Within r2SCAN+rVV10, a palladium(001)/gallium oxide (0001) (corundum type) stack is found to have a separation between the metal and substrate slabs of 1.96 Å. cubic cadmium selenide (110) covered by BaMg2Bi2(0001) was studied in r2SCAN+rVV10 with HSE06 band edges, where its valence band step from the substrate to the film equals 1.28 eV and its conduction band step from the substrate to the film equals 0.455 eV. Au(001) on Zr-ended CaZrO3(010) (orthorhombic perovskite structure) was studied in r2SCAN+rVV10 with HSE06 band edges, where its Schottky barrier height for electrons equals 2.85 eV. Within HSE06 with r2SCAN's spin-orbit shift, magnesium chloride/palladium diselenide bilayer is found to have a computed energy gap of the bottom layer of 2.25 eV and a computed energy gap of the top layer of 7.44 eV. Within r2SCAN+rVV10 with HSE06 band edges, molybdenum diselenide (0001) covered by zinc tin phosphide (101) is found to have a valence band step from the substrate to the film of -0.172 eV and a conduction band step from the substrate to the film of 0.144 eV. Within r2SCAN+rVV10 with HSE06 band edges, Ce(001) on CaF2(111) (fluorite structure) is found to have a Schottky barrier height for electrons of 2.19 eV. tetragonal ZnMgSe2 (space group #122) was studied in an estimate of the branch point (r2SCAN), where its charge neutrality level (CNL) measured from the top of the valence band equals 1.73 eV. indium nitride (11-20) covered by silver phosphate (100) was studied in r2SCAN+rVV10 with HSE06 band edges, where its valence band step from the substrate to the film equals -0.359 eV and its conduction band step from the substrate to the film equals 0.725 eV.